First-principles data

* reaction MoF2* + H* → MoF* + HF* on the Mo(321) surface: rev-vdW-DF2 (remark: this method puts whole depositions too far uphill) ΔE of reaction with adsorbates at infinite separation 1.47 eV
* 4H-SiC (P63mc), complex of As on the Si site and F on the C site, in its lowest form at each charge: r²SCAN (remark: not checked against measurements) lowest principal value of the defect elastic dipole, q = +1, Fermi energy at the valence-band maximum (expansion positive) 5.8 eV, elastic dipole tensor, middle principal component, q = +1, E_F at VBM, positive if the defect expands the lattice 13.1 eV, elastic dipole tensor, max. principal value (q = +1, E_F at VBM, > 0 for expansion) 20.0 eV
* vitreous HfO2, one He atom, at one cell's lowest site, centred 2.57 Å from the nearest atom of the undisturbed glass, closest contact He to O 2.60 Å: r2SCAN on r2SCAN+rVV10 geometries (remark: not checked against measurements; a learned potential made the glass) ΔE_sol (free gas → dissolved state, negative if exothermic) 0.14 eV
* α-Al2O3 (R-3c), Ni on Al's site, charge -1, 2 unpaired electrons: HSE06 d_Ni–O (3 nearest O) 1.97 angstrom, longitudinal force constant Φ_L(Ni–O) for the 3 O atoms nearest to Ni 7.0 eV/Å², distance from Ni to each of its 4th through 6th closest O neighbors 2.07 angstrom, Ni–O stretching force constant for the 4th to 6th nearest O atoms 3.3 eV/Å²
* mono-F-terminated Si(100)-(2×1) (one F bonded to each dimer atom), etch step (*Si)2(*SiF)SiF + F2(g) → (*Si)(*SiF)SiF2 + *SiF (F2 breaking the Si-Si back bond), 1.18 nm² cell: r2SCAN+rVV10 length of the new Si-F bond in the product (shorter of two) 1.58 Å, length of the new Si-F bond in the product (longer of two) 1.63 Å
* amorphous phase of In-Ga-Zn-O with 2:1:1 cation stoichiometry, In atom (neighbours O at 2.06, 2.14, 2.21 and 2.30 Å; H at 1.78 Å; nearest metal In at 3.14 Å; 1.78 Å from the defect) at an O vacancy holding one H (charge -1; as H on metal; the missing O was bonded to 3 In and 1 Zn; nearest metals In at 2.0 Å, In at 2.1 Å, Zn at 2.3 Å, In at 2.5 Å and Zn at 3.3 Å): r²SCAN (remark: such values missed their lab check, which had only other elements; a learned potential made the glass; it may ionize in a larger cell; metals trap two of the electrons, and in HSE06 such forms are almost never as stable as charge +1; includes a lasting rearrangement of the glass) ¹¹⁵In quadrupolar coupling constant C_Q -416 MHz, electric field gradient asymmetry parameter 0.60
* O_i in the W(110)-electrode/amorphous HfO2/W(110)-electrode stack with 6.2 nm⁻² of excess O, 1.4 Å from the electrode's outer plane at interface 2, 8.8×10¹³ per cm²: PBEsol (remark: one site in one model; only its sign was checked against measurements) ΔΦ_B,n (> 0 when the effective work function increases) 0.00 eV
* conversion of Al(N(CH3)2)Br(ad) to AlBr(ad) + N(CH3)2(ad) on the mixed Al/Sc termination of Al3Sc(111): optB88-vdW//rev-vdW-DF2 (remark: the same calculation in rev-vdW-DF2 missed its lab check; no saddle was found on the path) barrier along the proposed path, relative to the adsorbed reactant 0.69 eV
* amorphous InGaZnO4 of low density (5.24 g/cm³), O atom (neighbours Ga at 1.93 Å (which has 5 O), In at 2.15 Å (4 O), In at 2.19 Å (6 O), In at 2.21 Å (5 O); 3.16 Å from the defect) at an O vacancy (charge +1; the missing O was bonded to 1 In, 1 Ga and 1 Zn; nearest metals In at 2.3 Å, Zn at 2.6 Å, Zn at 2.8 Å, Ga at 2.9 Å and In at 3.1 Å): HSE06 on r2SCAN geometries (remark: not checked against measurements; a learned potential made the glass; it may ionize in a larger cell; this form is never the stable one in HSE06) ¹⁷O Fermi contact term -98.0 MHz, smallest-magnitude principal value of the ¹⁷O hyperfine tensor -89.0 MHz, ¹⁷O hyperfine principal value (intermediate in magnitude) -90.0 MHz, ¹⁷O hyperfine coupling A_zz (largest-magnitude principal value) -116 MHz
* gas-phase dissociative ionization e⁻ + SiMe(NMe2)3 → SiMe(NMe2)2⁺ + NMe2 + 2 e⁻: B2GP-PLYP-D3(BJ)//ωB97X-D3(BJ) (remark: not checked against measurements) thermochemical onset at 0 K 9.21 eV
* HfO2 (polar orthorhombic Pca2₁) doped with Ca on 3.12% of the cation sublattice and charge-balanced by vacancies on 1.56% of O sites, (001) film at +2% biaxial strain, one quasi-random Hf31CaO63 cell, lowest unconstrained path found for polarization reversal in 32 formula units: LDA (remark: not checked against measurements; the path passes a structure below both polar states; its saddle is one of uniform reversal) polarization reversal barrier 23.0 meV per formula unit
* pseudomorphic Co on Mo(110): rev-vdW-DF2 (remark: the same calculation in r2SCAN+rVV10 missed its lab check on wetting) ΔE per atom for adding monolayer 1 from unstrained bulk metal (< 0 for wetting) 0.08 eV, energy per atom to add ML 2, referenced to strain-free bulk metal 0.30 eV, energy per atom to add ML 3, referenced to strain-free bulk metal 0.34 eV, change in surface energy on adding the first monolayer, relative to the bulk metal 0.17 J/m2, E_b per atom at 1 ML vs. free atoms (positive = bound) 5.09 eV
* OH-terminated α-cristobalite SiO2(101) with 4.9 single Si-OH groups per nm², band of the O-H stretch of weakly hydrogen-bonded OH bonded to Si (the lower in wavenumber of 2 such; one mode per cell) at the reacting site before the step Hf-O-H* + HfCl4 → Hf-O-HfCl3* + HCl (earlier: HfCl4 binds at O-H and loses Cl as HCl, then H2O replaces the grafted group's Cl with OH, releasing HCl (three times)), 1.6 nm² cell: rev-vdW-DF2 (remark: such values missed their lab check in r2SCAN+rVV10) harmonic vibrational frequency 3530 cm⁻¹
* gaseous Ti(tBu)Cl3, name: (tert-butyl)trichlorotitanium: binary-encounter-Bethe (BEB) theory on Hartree-Fock orbitals with an ωB97M-V threshold (remark: not checked against measurements; Hartree-Fock's electronic state may differ from DFT's) total EI cross section (70 eV) 22.0 Å², total EI cross section (100 eV) 21.5 Å², total EI cross section (200 eV) 17.0 Å², total EI cross section (500 eV) 9.97 Å², total EI cross section (1000 eV) 6.04 Å²
* RuCpEt(CO)2 adsorbed on bare Ru(0001), coverage 0.99 per nm², reacted: split into RuC8H10O (on Ru) and CO (on Ru), 1 Ru-C bond opened: rev-vdW-DF2 (remark: the same calculation in r2SCAN+rVV10 missed its lab check; other products may be lower) energy of reactive adsorption from the gas phase, negative for exothermic adsorption -3.29 eV
* amorphous phase of In-Ga-Zn-O with 5:1:6 cation stoichiometry, Zn atom (neighbours O at 1.92, 1.94 and 1.99 Å; H at 1.79 Å; nearest metal Ga at 3.06 Å; 1.79 Å from the defect) at interstitial H (charge 0; as H on metal; nearest metals Zn at 1.7 Å, Zn at 1.8 Å, Ga at 2.9 Å, In at 3.0 Å and Zn at 3.1 Å): LAK on r2SCAN geometries (remark: a learned potential made the glass; the structure isn't a minimum in HSE06; the isotropic part lacks core polarization; this form is never the stable one in HSE06) a_iso(⁶⁷Zn) -36.9 MHz, smallest-magnitude ⁶⁷Zn A-tensor principal component -27.8 MHz, intermediate-magnitude principal value of the ⁶⁷Zn hyperfine tensor -33.0 MHz, largest-magnitude principal value of the ⁶⁷Zn hyperfine tensor -49.8 MHz